Calculations on Ge_As (next to 1 As, 2 Ni and 1 Pt) in As4NiPt (space group P21/c) (1 in every 16 substituted) with DFT (PBE) (remark: doubtful: it includes the strain energy of another functional's geometry) yield an energy of substitution of 0.37 eV. Calculations on Al4CuRu (space group P4/nmm) with PET-OMat-S (machine-learned potential) yield an elastic stiffness constant C11 of 149.5 GPa, an elastic stiffness constant C12 of 80.00 GPa, an elastic stiffness constant C13 of 90.15 GPa, an elastic stiffness constant C33 of 143.7 GPa and an elastic stiffness constant C44 of -2.14 GPa. With DFT (PBEsol), we obtain for ordered Ga0.75Al0.25Sb (space group R3m) a lattice parameter a of 4.334 Å and a c of 42.42 Å. Calculations on zinc-blende Si0.5Ge0.5 with DFT (PBE) (remark: doubtful: it includes the strain energy of another functional's geometry) yield a formation energy of 0.04 eV atom⁻¹. With DFT (LDA), we obtain for Te_i× in Al2CTe (space group R3m) (28-atom simulation cell, with respect to the elemental phases) (remark: doubtful: it includes the strain energy of another functional's geometry) a defect formation enthalpy ΔHf of 0.83 eV. Calculations on Cd2HgZn2S5 (space group Cm) with DFT (PBEsol) yield a theoretical bandgap energy of 1.06 eV. Calculations on S6Sb8Se5Te (space group Pm) with r²SCAN+D3(BJ) yield an atomic volume of 26.5 Å^3/atom. Calculations on a (0001)-oriented surface of indium (In) (space group P63/mmc) (8.1 Å thin film) with DFT (LDA) yield a surface energy of 0.44 J/m². Experimentally, In (I4/mmm) has a mean surface energy of 0.674 J/m² (high temperature, near melting point).